DFT results

hexagonal Ba₂Ag₃In₆ (101̄0) in P6̄2m, no. 189, 22.3 Å thick by hybrid DFT (HSE06) => calculated energy gap 0.00 eV
tetragonal Ti₂WSi₂ in P4/mbm, no. 127 by hybrid DFT (HSE06) => bulk modulus B 200 GPa
orthorhombic Pt₂PdAl in Fmmm, no. 69, germanium atom occupying an aluminum lattice site (GeAl), 1 out of 8 by DFT (r2SCAN) => electronic DOS in a window of about ±0.4 eV centered on the Fermi energy 0.507 states/eV per atom
ferroelectric LiTaO3 in R3c, As substituting for Li, 1 in 8 by TM (remark: doubtful: it includes the strain energy of another functional's geometry) => ΔE_sub 5.84 eV
triclinic Mg₂Cd₂STe₃ in P1, no. 1, bismuth atom occupying a tellurium lattice site (BiTe) (next to 3 Cd and 1 Mg), 1 out of 12 by hybrid DFT (HSE06) (remark: doubtful) => calculated maximum gap around the Fermi energy 0.688 eV
CuIrS2 in C2/m, (100) surface, 11.7 Å film by hybrid DFT (HSE06) => γ_surf 0.81 J/m^2
monoclinic Mn₂PtNi₆ in C2/m, no. 12 by PET-OMat-S (machine-learned potential) => E_form -0.12 eV atom⁻¹
orthorhombic Ta₂O₅ in Cmmm, no. 65, gold atom occupying a tantalum lattice site (AuTa), 1 out of 8 by DFT-PBEsol => ΔE_sub 12.17 eV